First-principles data

r²SCAN+rVV10 gives Ca4AsNTe (space group #63) (at 300 K) a κL along a of 2.1 W/mK, a lattice contribution to the b-axis thermal conductivity of 1.0 W/mK and a c-axis lattice thermal conductivity of 2.2 W/mK.

r²SCAN predicts that CuAl5S8 (space group F-43m) (at 300 K) has a lattice thermal conductivity of 7.9 W/mK, an isotope-pure lattice thermal conductivity (LTC) of 8.0 W/mK, a lattice thermal conductivity including grain-boundary scattering (100 nm grains) of 4.2 W/mK, a lattice thermal diffusivity of 3.9 mm²/s, a volumetric specific heat at constant volume of 2.01 MJ/(m³ K) and a specific-heat-weighted anharmonic phonon linewidth in percent of frequency of 1.6.

r²SCAN+U gives La2MnGaO6 (space group #14) (at 300 K) a lattice thermal conductivity of 4.2 W/mK, an isotope-pure lattice thermal conductivity (LTC) of 4.2 W/mK, a lattice thermal conductivity including grain-boundary scattering (100 nm grains) of 3.0 W/mK, a lattice thermal diffusivity of 1.5 mm²/s, a volumetric specific heat at constant volume of 2.78 MJ/(m³ K) and a specific-heat-weighted anharmonic phonon linewidth in percent of frequency of 3.0.

r²SCAN gives Ca2TeO5 (space group #15) (at 300 K) a lattice thermal conductivity of 4.4 W/mK, an isotope-pure lattice thermal conductivity (LTC) of 4.4 W/mK, a lattice thermal conductivity including grain-boundary scattering (100 nm grains) of 3.3 W/mK, a lattice thermal diffusivity of 1.8 mm²/s, a volumetric specific heat at constant volume of 2.47 MJ/(m³ K) and a specific-heat-weighted anharmonic phonon linewidth in percent of frequency of 2.3.

r²SCAN gives Ba7Ge(BO3)6 (space group #148) (at 600 K) a lattice thermal conductivity of 0.86 W/mK, an isotope-pure lattice thermal conductivity (LTC) of 0.86 W/mK, a lattice thermal conductivity including grain-boundary scattering (100 nm grains) of 0.81 W/mK, a lattice thermal diffusivity of 0.34 mm²/s, a volumetric specific heat at constant volume of 2.49 MJ/(m³ K) and a specific-heat-weighted anharmonic phonon linewidth in percent of frequency of 6.6.

r²SCAN+rVV10 predicts that ordered Hg0.5Cd0.5Te (space group #62) (at 300 K) has a lattice thermal conductivity of 0.36 W/mK, an isotope-pure lattice thermal conductivity (LTC) of 0.36 W/mK, a lattice thermal conductivity including grain-boundary scattering (100 nm grains) of 0.33 W/mK, a lattice thermal diffusivity of 0.35 mm²/s, a volumetric specific heat at constant volume of 1.01 MJ/(m³ K) and a specific-heat-weighted anharmonic phonon linewidth in percent of frequency of 7.7.

r²SCAN+rVV10 gives silver aluminum selenide (space group #84) (at 300 K) a lattice thermal conductivity of 2.0 W/mK, an isotope-pure lattice thermal conductivity (LTC) of 2.0 W/mK, a lattice thermal conductivity including grain-boundary scattering (100 nm grains) of 1.7 W/mK, a lattice thermal diffusivity of 1.5 mm²/s, a volumetric specific heat at constant volume of 1.36 MJ/(m³ K) and a specific-heat-weighted anharmonic phonon linewidth in percent of frequency of 4.2.

r²SCAN predicts that RbCuO2 (space group #63) (at 600 K) has a lattice thermal conductivity of 2.6 W/mK, an isotope-pure lattice thermal conductivity (LTC) of 2.6 W/mK, a lattice thermal conductivity including grain-boundary scattering (100 nm grains) of 2.4 W/mK, a lattice thermal diffusivity of 1.3 mm²/s, a volumetric specific heat at constant volume of 2.00 MJ/(m³ K) and a specific-heat-weighted anharmonic phonon linewidth in percent of frequency of 7.4.